Calculated properties

r²SCAN+rVV10//rev-vdW-DF2 run on the reaction CH3C(O)O* + O* → CH2C(O)O* + OH* on Ru(10-15) (remark: the same calculation in rev-vdW-DF2 missed its lab check; the barrier may be too low, as DFT didn't follow the whole path) finished: transition-state energy relative to the separately adsorbed reactants = 1.87 eV